DFT results

| Crystal | Space group | Theory | Remark | Result | expt. |
|---|---|---|---|---|---|
| CdFr2H4 | Pnma, no. 62 | r2SCAN | - | volume per atom 24.8 Å³ per atom | - |
| Sr2SeS | P4/nmm | r2SCAN+rVV10 | - | splitting of the top two valence bands 0.00 eV | - |
| La4Fe3Al16 | P4/mmm | r2SCAN | - | formation energy per atom -0.31 eV atom⁻¹ | - |
| Hf2Sc3Si4 | P4_12_12, no. 92 | r2SCAN | - | Sc 3d contribution to N(E_F) in states per eV per Sc atom 0.85; Hf 5d contribution to N(E_F) in states per eV per Hf atom 0.99; Si 3p contribution to N(E_F) in states per eV per Si atom 0.13 | - |
| O2Si | C2/m, no. 12 | r2SCAN | - | effective mass of holes in the c direction 5.1 m_e; hole effective mass along [010] 23 m_e; m_h* normal to the bc plane 39 m_e | - |
| GaInMg3 | P2_1/m, no. 11 | r2SCAN | - | In 5s contribution to N(E_F) in states per eV per In atom 0.10; In 5p contribution to N(E_F) in states per eV per In atom 0.36; Ga 4s contribution to N(E_F) in states per eV per Ga atom 0.096; Ga 4p contribution to N(E_F) in states per eV per Ga atom 0.41 | - |
| O4PaRb2 | I4/mmm, no. 139 | r2SCAN | - | interband transition threshold 0.35 eV; solar absorptance at zero transmittance 83 %; visible light transmission (VLT) through a 10 nm film 77 %; spectral width of the hyperbolic regime 0.27 eV; average interband ε₂ between 800 and 2500 nm 1.8 | - |
| CdSe5Zn4 | I-4m2, no. 119 | r2SCAN | - | bulk/shear modulus ratio 2.41; speed of longitudinal sound waves 4.25 km s⁻¹; transverse elastic wave velocity v_t 2.20 km s⁻¹; average elastic wave velocity v_m 2.46 km s⁻¹; Debye temperature 254 K; κ_L,min 0.58 W/m-K | - |
| 6H-perovskite Ba3LiO9Os2 | - | r2SCAN | - | spectral width of the hyperbolic regime 0.13 eV; average interband ε₂ between 800 and 2500 nm 2.3 | - |
| As2P6Sr5 | C2/m, no. 12 | r2SCAN+rVV10 | - | electron effective mass along a direction 2° from [101] 0.33 m_e; electron effective mass along b 0.60 m_e; electron effective mass along a direction 6° from [10−1] 0.85 m_e | - |
| Al2Pd3Y | P6/mmm, no. 191 | r2SCAN | - | Y 4d contribution to N(E_F) in states per eV per Y atom 0.76; Pd 4d contribution to N(E_F) in states per eV per Pd atom 0.23; Al 3p contribution to N(E_F) in states per eV per Al atom 0.42 | - |
| AlNb8 | Fmmm, no. 69 | r2SCAN | metallic, and in good metals electrons carry most of the heat | bulk/shear modulus ratio 3.48; speed of longitudinal sound waves 5.43 km s⁻¹; transverse elastic wave velocity v_t 2.47 km s⁻¹; average elastic wave velocity v_m 2.79 km s⁻¹; Debye temperature 318 K; κ_L,min 0.85 W/m-K | - |
| As2Se3 | P-3m1, no. 164 | r2SCAN+rVV10 | - | m_e* 0.16 m_e | As2Se3 (phase not stated): electron mass 0.36 m_e |
| Ac2Cs3Se6Tb | C2/m, no. 12 | r2SCAN+rVV10 | 4f levels left out | theoretical lowest direct bandgap 2.69 eV; theoretical fundamental gap including spin–orbit effects 2.34 eV; theoretical minimum direct band gap with spin-orbit coupling 2.56 eV | - |
| CSnTh3 | Cmcm, no. 63 | r2SCAN | - | shortest Th–C distance 2.62 Å; shortest Th–Sn distance 3.30 Å | - |
| Sc2Hf2Al | Cmcm | r2SCAN | - | density of states at the Fermi level 0.80 per eV per atom | - |
| Ca2Ir4InSn3 | P-4m2 | r2SCAN | - | absorptive part of the interband relative permittivity at 3 eV 8.4; absorptive part of the interband relative permittivity at 5 eV 6.0 | - |
| CLa5Pb3 | P6_3/mcm, no. 193 | r2SCAN | - | shortest La–C distance 2.68 Å; shortest La–Pb distance 3.39 Å | - |
| ScAuP2 | P4/nmm | r2SCAN | - | unscreened Drude plasma energy 4.85 eV; lowest bare plasma energy over all polarisations 2.20 eV; lowest plasmon frequency 17.36 eV; solar absorptance at zero transmittance 43 %; visible light transmission (VLT) through a 10 nm film 22 %; spectral width of the hyperbolic regime 0.06 eV | - |
| Na6P4O10·4H2O | P-1 | r2SCAN | - | formation energy per atom -1.77 eV atom⁻¹ | - |
| Cr2IrRh | Pmm2, no. 25 | r2SCAN | - | electron occupation of the 3d subshell per chromium atom 5.0; band center ε_3d − E_F of occupied Cr states -2.31 eV; electron occupation of the 4d subshell per rhodium atom 8.3; band center ε_4d − E_F of occupied Rh states -3.12 eV; electron occupation of the 5d subshell per iridium atom 7.9; band center ε_5d − E_F of occupied Ir states -3.46 eV | - |
| Mg2Pd3Au3 | Pmmm | r2SCAN | - | elastic modulus c44 76.2 GPa; elastic modulus c55 77.1 GPa; elastic modulus c66 70.1 GPa | - |
| H2Rb2Se | C2/c, no. 15 | r2SCAN+rVV10 | - | distance between nearest hydrogen atoms 0.75 Å; shortest Rb–H distance 3.23 Å; shortest Rb–Se distance 3.43 Å | - |
| Ag3HfZr | P4/nmm, no. 129 | r2SCAN | - | magnitude of C_Q(Zr) 20.9 MHz; Zr NQR frequency ν_NQR (highest line) 6.26 MHz | - |
| Cl12NaPu5 | C2/m, no. 12 | r2SCAN+rVV10 | - | mean atoms-in-molecules (AIM) basin volume for Na 10.6 Å³; mean atoms-in-molecules (AIM) basin volume for Pu 23.2 Å³; mean atoms-in-molecules (AIM) basin volume for Cl 28.5 Å³ | - |
| CeGeNa2Se4 | P2/m, no. 10 | r2SCAN+rVV10 | - | electron effective mass along b 7.5 m_e | - |
| C16H14S2 | P-1, no. 2 | r2SCAN+rVV10 shifted to the HSE06 gap | - | refractive index at 589 nm in a direction 36° from the b axis 1.79; refractive index n for 589 nm light polarised at 5° to the c axis 1.81; refractive index at 589 nm in a direction 36° from the a axis 1.91 | - |
| Mn2SnV | Fm-3m, no. 225 | r2SCAN | - | magnetisation μ_0M 0.91 T; degree of spin polarisation at the Fermi energy 81 % | - |
| Nb3O24P6Ta | R3, no. 146 | r2SCAN | - | atomization energy per atom with SOC 6.00 eV atom⁻¹ | - |
| B6La3Ru8 | Fmmm, no. 69 | r2SCAN | - | mean atoms-in-molecules (AIM) basin volume for La 19.1 Å³; mean atoms-in-molecules (AIM) basin volume for Ru 16.0 Å³; mean atoms-in-molecules (AIM) basin volume for B 8.8 Å³ | - |
| Hf2InAl | P4/mmm | r2SCAN | - | average interband ε₂ between 800 and 2500 nm 20 | - |
| C4H12CuN2O4 | P2_1/c, no. 14 | HSE06 | - | theoretical lowest direct bandgap 4.73 eV | - |